First-principles data

BiZn8Co15S32 (space group R-3m) by r2SCAN meta-GGA => shear modulus 56 GPa, Young's modulus 143 GPa
B6O3N4 (space group P6_3/m) by r2SCAN meta-GGA => shear modulus 69 GPa, Young's modulus 168 GPa
LaPdSb (space group P63mc) by r2SCAN meta-GGA => shear modulus 34 GPa, Young's modulus 90 GPa
SrLaTaO4F2 (space group P-1) by r2SCAN meta-GGA => shear modulus 51 GPa, Young's modulus 133 GPa
LaWO4Cl (space group P2_1/c) by r2SCAN meta-GGA => shear modulus 16 GPa, Young's modulus 39 GPa
NaTi9Ta4NS25 (space group P1) by r2SCAN meta-GGA => shear modulus 17 GPa, Young's modulus 42 GPa
TiAl7 (space group Fm-3m) by r2SCAN meta-GGA => shear modulus 32 GPa, Young's modulus 87 GPa
Zn20W6ON24Te (space group P3) by r2SCAN meta-GGA => shear modulus 63 GPa, Young's modulus 166 GPa
SrHf2N3 (space group P-3m1) by r2SCAN meta-GGA => shear modulus 142 GPa, Young's modulus 343 GPa
ZrTiSn4 (space group F222) by r2SCAN+rVV10 => shear modulus 59 GPa, Young's modulus 146 GPa
V2W10N13 (space group P4/mbm) by r2SCAN meta-GGA => shear modulus 218 GPa, Young's modulus 539 GPa
ScTi5N3 (space group Imma) by r2SCAN meta-GGA => shear modulus 113 GPa, Young's modulus 280 GPa
Ta2IrAl3 (space group R-3m) by r2SCAN meta-GGA => shear modulus 120 GPa, Young's modulus 300 GPa
ZrGa3 (space group I4/mmm) by r2SCAN meta-GGA => shear modulus 83 GPa, Young's modulus 198 GPa
RbNi6In4 (space group P-3m1) by r2SCAN+rVV10 => shear modulus 30 GPa, Young's modulus 75 GPa
ScCuSb (space group P-6m2) by r2SCAN meta-GGA => shear modulus 39 GPa, Young's modulus 102 GPa